Calculated properties

Within PBEsol+DMFT, PdNb2Se6 (space group C2/m) (-1% biaxial strain in the (100) plane) is found to have a largest lasting moment of a d shell in the paramagnet of 0.072 μB, a largest instantaneous moment of a d shell of 1.673 μB and a mass enhancement of the quasiparticles of 1.066.
rhombohedral FeIr4Si2 (space group R-3m, No. 166) was studied in PBEsol+DMFT, where its largest lasting moment of a d shell in the paramagnet equals 2.656 μB and its largest instantaneous moment of a d shell equals 2.841 μB.
MnCo2Al3 (space group P4/mmm) was studied in PBEsol+DMFT, where its largest lasting moment of a d shell in the paramagnet equals 1.993 μB and its largest instantaneous moment of a d shell equals 2.586 μB.
half-Heusler VCoGe was studied in PBEsol+DMFT, where its largest lasting moment of a d shell in the paramagnet equals 0.033 μB and its largest instantaneous moment of a d shell equals 1.847 μB.
Ru2ZnGa (space group I4/mmm) was studied in PBEsol+DMFT, where its largest lasting moment of a d shell in the paramagnet equals 0.337 μB, its largest instantaneous moment of a d shell equals 1.606 μB and its mass enhancement of the quasiparticles equals 1.298.
monoclinic Hf4Mo (space group C2/m, No. 12) was studied in PBEsol+DMFT, where its largest lasting moment of a d shell in the paramagnet equals 0.119 μB, its largest instantaneous moment of a d shell equals 1.733 μB and its mass enhancement of the quasiparticles equals 1.025.
Within PBEsol+DMFT, Au3NbS3Se (space group R3m) is found to have a largest lasting moment of a d shell in the paramagnet of 0.000 μB and a largest instantaneous moment of a d shell of 1.680 μB.
cubic Fe2CoGe (space group F-43m, No. 216) was studied in PBEsol+DMFT, where its largest lasting moment of a d shell in the paramagnet equals 2.458 μB and its largest instantaneous moment of a d shell equals 2.684 μB.
tetragonal ZrNbW4Cr2N4 (space group I4mm, No. 107) (ε_[001] = -1.2%, uniaxial) was studied in PBEsol+DMFT, where its largest lasting moment of a d shell in the paramagnet equals 0.091 μB, its largest instantaneous moment of a d shell equals 1.808 μB and its mass enhancement of the quasiparticles equals 1.051.
orthorhombic TaFePd4 (space group Cmmm, No. 65) was studied in PBEsol+DMFT, where its largest lasting moment of a d shell in the paramagnet equals 1.935 μB and its largest instantaneous moment of a d shell equals 2.373 μB.
Within PBEsol+DMFT, trigonal PbMn2Cl6 (space group P-31m, No. 162) is found to have a largest lasting moment of a d shell in the paramagnet of 4.850 μB and a largest instantaneous moment of a d shell of 4.865 μB.
Within PBEsol+DMFT, alpha-nickel(II) molybdate ((100) plane strained biaxially by +2.4%) is found to have a largest lasting moment of a d shell in the paramagnet of 1.858 μB and a largest instantaneous moment of a d shell of 1.903 μB.
monoclinic VPtSe3Te (space group Cm, No. 8) ((100) plane strained biaxially by +3%) was studied in PBEsol+DMFT, where its largest lasting moment of a d shell in the paramagnet equals 1.346 μB and its largest instantaneous moment of a d shell equals 2.109 μB.
cubic Ba2Fe2O7 (space group Fd-3m, No. 227) was studied in PBEsol+DMFT, where its largest lasting moment of a d shell in the paramagnet equals 3.119 μB and its largest instantaneous moment of a d shell equals 3.365 μB.
rhombohedral CoIn2SiO6 (space group R3, No. 146) was studied in PBEsol+DMFT, where its largest lasting moment of a d shell in the paramagnet equals 2.875 μB and its largest instantaneous moment of a d shell equals 2.898 μB.
tetragonal Hf8Ru3Pt (space group P4/mmm, No. 123) was studied in PBEsol+DMFT, where its largest lasting moment of a d shell in the paramagnet equals 0.077 μB, its largest instantaneous moment of a d shell equals 1.461 μB and its mass enhancement of the quasiparticles equals 1.032.
TaMoAsP (space group Imm2) was studied in PBEsol+DMFT, where its largest lasting moment of a d shell in the paramagnet equals 0.091 μB, its largest instantaneous moment of a d shell equals 1.737 μB and its mass enhancement of the quasiparticles equals 1.051.
tetragonal titanium tritelluride (space group P4/mmm, No. 123) (+2% (110) biaxial strain, out-of-plane dimension fixed) was studied in PBEsol+DMFT, where its largest lasting moment of a d shell in the paramagnet equals 1.947 μB, its largest instantaneous moment of a d shell equals 2.201 μB and its mass enhancement of the quasiparticles equals 5.171.
tetragonal Mo2Al3 (space group I4/mmm, No. 139) was studied in PBEsol+DMFT, where its largest lasting moment of a d shell in the paramagnet equals 0.096 μB, its largest instantaneous moment of a d shell equals 1.740 μB and its mass enhancement of the quasiparticles equals 1.105.
Within PBEsol+DMFT, Hf3Mn2Ag (space group P4/mmm) (at 15 GPa) is found to have a largest lasting moment of a d shell in the paramagnet of 0.246 μB, a largest instantaneous moment of a d shell of 1.762 μB and a mass enhancement of the quasiparticles of 1.211.
Within PBEsol+DMFT, monoclinic Ca4Hf3TiO11 (space group Pm, No. 6) is found to have a largest lasting moment of a d shell in the paramagnet of 0.973 μB and a largest instantaneous moment of a d shell of 1.492 μB.
FeVO4 (space group C2/m) was studied in PBEsol+DMFT (remark: not the ground state), where its largest lasting moment of a d shell in the paramagnet equals 4.631 μB and its largest instantaneous moment of a d shell equals 4.667 μB.
Cu6InO8 (space group Fm-3m) was studied in PBEsol+DMFT, where its largest lasting moment of a d shell in the paramagnet equals 0.555 μB, its largest instantaneous moment of a d shell equals 0.903 μB and its mass enhancement of the quasiparticles equals 4.818.
Within PBEsol+DMFT, tetragonal Fe2PtAl3 (space group P4/mmm, No. 123) is found to have a largest lasting moment of a d shell in the paramagnet of 0.329 μB, a largest instantaneous moment of a d shell of 1.635 μB and a mass enhancement of the quasiparticles of 1.434.